Simulation summary

Crystal  Symmetry  Case  Functional  Remark  Calculated energy gap [eV]  expt.
AgInS2 (silver indium sulfide)  C2/m, monoclinic  -  PBE0  -  2.63  AgInS2 (chalcopyrite, I-42d): band gap 1.9 eV
InSbTe3  P2/m, monoclinic  freestanding sheet, 2 layers  r2SCAN+D3(BJ)  -  0.00  -
VNi2Al  P4/mmm  (110) surface, 3.7 Å film  PBEsol  -  0.00  bulk VNi2Al (Heusler, Fm-3m): band gap 0 eV (a metal, no gap)
Nb-W-Mo compound Nb2W3Mo4  P-3m1, trigonal  (10-10)-oriented surface, 7.7 Å film  mBEEF  -  0.00  -
PtTe5 (platinum telluride)  -  (100)-oriented slab, about 10 Å thick, with S for the outermost Te  HSE06  -  0.00  -
AlB2SbAs2  Cm, monoclinic  -  HSE06  doubtful: it relaxed to a cell whose proportions differ from the given one's by over 8%  0.00  -
Ag8Sn  I4/mmm  -  SCAN  -  0.00  -
In4Sn5  C2/m  (010) surface, 4.8 Å film  HSE06  -  0.00  -